Formula & Space group & Theory & Remark & Result \\
\hline
AlCuAgTi & P4mm, no. 99 & PBEsol & - & volume per atom 14.7 A^3/atom \\
GaCaGeH & P3m1, no. 156 & PBEsol & without LO-TO splitting & maximum zone-center phonon frequency (no LO-TO splitting) 1187 cm-1 \\